First-principles data

Calculations on ordered Ta₀.₇₅Nb₀.₂₅Al₃ in Im3̄m with LAK (remark: doubtful: it includes the strain energy of another functional's geometry) yield an E_form of -0.23 eV per atom. Calculations on Ga3 O2 Y6 in I4/mmm with r2SCAN yield an E_form of -1.56 eV per atom. Calculations on B3 N2 P1 in Fmm2 with RPA@r2SCAN yield an E_form of -0.53 eV per atom. Calculations on Ba2ScBiPb2O9 in Cmmm with r2SCAN yield an E_form of -2.04 eV per atom. With WC, we obtain for Co1 Rh1 in Pm3̄m (remark: doubtful: it includes the strain energy of another functional's geometry) an E_form of 0.21 eV per atom. Calculations on Ca2ReRh3 in R-3m with AM05 (remark: doubtful: it includes the strain energy of another functional's geometry) yield an E_form of -0.21 eV per atom. Calculations on Ge4 Ni1 Ti1 in F222 with LDA (remark: doubtful: it includes the strain energy of another functional's geometry) yield an E_form of -0.14 eV per atom. Calculations on Fe1 Ni2 Pt3 in P1 (P1 site ordering) with r2SCAN yield an E_form of -0.18 eV per atom. Calculations on C3 Hf1 Nb1 Ta2 in R3m with MS0 (remark: doubtful: it includes the strain energy of another functional's geometry) yield an E_form of -0.54 eV per atom. Calculations on La1 Nb1 O6 Sr2 in C2/m with vdW-DF2 yield an E_form of -3.45 eV per atom. With MACE-MPA-0 (machine-learned potential), we obtain for Mo7 Ru1 in Im3̄m an E_form of 0.08 eV per atom. Calculations on Mg4SnSiO8 in P3m1 with optPBE-vdW yield an E_form of -2.65 eV per atom. With PET-OMat-S (machine-learned potential), we obtain for CoNiC2 in Pm an E_form of 0.56 eV per atom. With LDA, we obtain for SnGe3 in P3m1 (remark: doubtful: it includes the strain energy of another functional's geometry) an E_form of 0.09 eV per atom. With HSE06, we obtain for Al3 Ru1 in P6₃/mmc (remark: doubtful: it includes the strain energy of another functional's geometry) an E_form of -0.67 eV per atom. Calculations on Ge1 O5 Sr3 in P4̄3m with AM05 yield an E_form of -2.58 eV per atom.